With DFT-PBEsol, we obtain for SrCr2O5 (space group P21/m) a lattice constant a of 4.937 Å, a unit cell dimension b of 3.823 Å, a c of 10.69 Å, a ρ of 4.471 g cm⁻³, a mean distance to the closest neighbouring atom of 1.844 Å and a ∠(a, c) of the conventional cell of 90.03 degrees.
With PBEsol+DMFT, we obtain for Cr3Ru5 (space group Cmmm) (on the lattice of Cr3Ni5) a largest long-lived d-shell local moment in the paramagnetic state of 0.266 μB, a max. d-shell μ_inst of 1.932 μB and a QP mass enhancement of 1.220.
With DFT-r2SCAN, we obtain for In₄Au₂LuY (space group Amm2) (at the lattice parameters of YLuNi₂In₄) a density of electronic states g(E) within roughly 0.2 eV on either side of the Fermi level of 0.349 states/eV per atom.
With DFT-r2SCAN, we obtain for Sc₃Te₂Se₂ (space group C2/m) a theoretical band gap of 0.00 eV.
With LAK, we obtain for Rb2AgNiF6 (space group Fm-3m) a density of electronic states g(E) within roughly 0.2 eV on either side of the Fermi level of 0.144 states/eV per atom, a spin polarisation near the Fermi level of 100 % and a largest atomic spin magnetic moment of 1.413 μB.
With DFT-PBEsol, we obtain for Ag₄Cr (space group P1̄) a magnetic moment of 0.00 μB/atom.
Calculations on HfZrSn2O8 (space group Pm) with DFT-r2SCAN yield an electron effective mass of 0.50 mₑ.
With EAM (force field), we obtain for TiTaNiCu2 (space group P4/nmm) (-3.6% biaxial strain in the (110) plane) (remark: doubtful: it relaxed to a cell whose proportions differ from the given one's by over 8%) a strain energy Es of 30.93 meV atom⁻¹ and an average in-plane stress (σxx + σyy)/2 (tensile > 0) of -10.56 GPa.
Calculations on AlMnV₂ (space group P4₂/mmc) with DFT-r2SCAN yield a ρ of 6.041 g cm⁻³, a mean distance to the closest neighbouring atom of 2.393 Å, a lattice constant a of 4.635 Å, a c of 4.703 Å and an average nearest-neighbor distance at the 14-coordinate Mn site of 2.705 Å.
Calculations on Cd₅Mg₂S₅Se₂ (space group R3m) with PET-OMAD-S (machine-learned potential) yield a volume of 19.8 A^3/atom.
With PET-OMAD-S (machine-learned potential), we obtain for HgBeGe₂P₄ (space group I4̄) a volume of 19.5 A^3/atom.
Calculations on InPd₃Ag₃Sb (space group Imm2) with DFT (LDA) yield a theoretical band gap of 0.00 eV.